DFT results

| Formula | Symmetry | System | Functional | Remark | Result |
|---|---|---|---|---|---|
| WMo2Fe2P5 | P-6m2 | - | r2SCAN meta-GGA | - | density 7.82 g/cc; E_compound − E_competing phases 28 meV atom⁻¹; cohesive energy 5.07 eV/atom; D(E_F) 0.32 per eV per atom |
| TiN: the TiN(001) surface with 2 O and 1 H added, and 1 N removed, structure 38d566 | - | - | r2SCAN meta-GGA | - | E_rel (start = 0) -0.35 eV |
| tetragonal tin dioxide | P42/nmc | - | HSE06+D3 | - | net magnetization 0.00 μB/atom |
| triclinic Rh4As2P3Te3 | P1 | - | r2SCAN meta-GGA | - | density 7.81 g/cc; cohesive energy 4.25 eV/atom; D(E_F) 0.378 per eV per atom |
| TaPtSi | Pnma | - | r2SCAN+rVV10 | - | density 14.95 g/cc; E_compound − E_competing phases -43 meV atom⁻¹; cohesive energy 7.19 eV/atom; D(E_F) 0.48 per eV per atom |
| (0001)-oriented CoSn-type PtTl surface | - | a different cut | r2SCAN meta-GGA | - | surface energy σ 0.65 J m⁻² |
| CsPt2AuS4 | Cmmm | - | r2SCAN+rVV10 | - | density 6.35 g/cc; E_compound − E_competing phases 133 meV atom⁻¹; cohesive energy 4.16 eV/atom |
| GaSe (dopant: Cd, doping density: 10^17/cm³, growth: 650 °C at anion share 1) | - | - | VASP (PBEsol) | - | decimal logarithm of the hole number density per cubic centimetre 16.94; common logarithm of the compensating charge per cubic centimetre 15.2; thermodynamic supersaturation -0.110 eV |
| (101)-oriented orthorhombic AcNiGe2 surface | Pmmn | without spin polarization | r2SCAN meta-GGA | - | E_vac − E_F 2.77 eV |
| rhombohedral Sr4PtO6 | R-3c | - | r2SCAN meta-GGA | - | net magnetization 0.00 μB/atom |
| tetragonal Cu2IBr | P4/nmm | - | HSE06+D3 | - | computed E_g (direct) 2.52 eV; density 6.09 g/cc; E_compound − E_competing phases 25 meV atom⁻¹ |
| BAs, doped with 10^19.36 cm⁻³ Be, grown at 800 °C with anion share 0 and 10^−1 bar of hydrogen, annealed at 700 °C | - | - | VASP (PBEsol with hybrid band edges) | an upper limit | common logarithm of the compensating charge per cubic centimetre 12 |
| ZrTiGe | I4/mmm | (001) surface | RPBE | - | RPBE energy barrier for dissociative chemisorption of NH3(g) 0.34 eV; dissociation barrier of adsorbed NH3 (RPBE) 0.97 eV; E_TS for NH3 dissociation in RPBE 0.34 eV; DFT-RPBE adsorption energy E_ad of molecularly adsorbed NH3 -0.63 eV; RPBE energy of NH3 fragments coadsorbed on neighboring sites -1.05 eV |
| IrGa3 | Cmcm | - | r2SCAN meta-GGA | - | average volume per atom 16.1 Å³/atom |
| rhombohedral LuSc3N4 | R-3m | - | r2SCAN meta-GGA | - | density 6.41 g/cc; E_compound − E_competing phases 17 meV atom⁻¹; cohesive energy 6.58 eV/atom |
| orthorhombic ZnBe2O3 | Cmc21 | - | r2SCAN meta-GGA | - | enthalpy of formation -2.47 eV/atom |
| PbCu2GeS4 | P3121 | - | r2SCAN+rVV10 | - | enthalpy of formation -0.46 eV/atom |
| cubic ThRu | Pm-3m | - | r2SCAN+rVV10 | - | largest atom-resolved magnetic moment 0.42 μ_B; spontaneous magnetization 0.00 T; modulus of the electron spin polarization P(E_F) 0.0 %; ferromagnetic stabilization energy relative to the lowest competing magnetic order -12 meV per magnetic atom |
| WS2 (dopant: Nb, doping density: 10^18.4/cm³, growth: 900 °C at anion share 0) | - | - | Our DFT code (r2SCAN) | - | decimal logarithm of the hole number density per cubic centimetre 17.86; thermodynamic supersaturation -0.811 eV |
| GaSb–AlSb alloy (40% AlSb) doped with Mg to 10^18.6 cm⁻³, grown at 450 °C, anion share 0.5 and a hydrogen partial pressure of 10^−3 bar, with a post-growth anneal at 350 °C | - | - | VASP (PBEsol with hybrid band edges) | in holes, at the solubility limit | log10 of the doping limit per cubic centimeter 18.34 |
| monoclinic zirconium triselenide | P21/m | - | vdW-DF-cx | - | interlayer sliding barrier 2.30 meV/Å²; interlayer slip barrier (harder-to-shear interface if there are two) 2.30 meV/Å² |
| orthorhombic SrAl2Se4 | Cccm | - | r2SCAN+rVV10 | - | density 4.09 g/cc; E_compound − E_competing phases -78 meV atom⁻¹; cohesive energy 4.36 eV/atom |
| half-Heusler MgPtSb | - | - | r2SCAN meta-GGA | - | average volume per atom 20.8 Å³/atom |
| HfPd2Pt | P4/mmm | - | r2SCAN meta-GGA | - | average volume per atom 15.9 Å³/atom |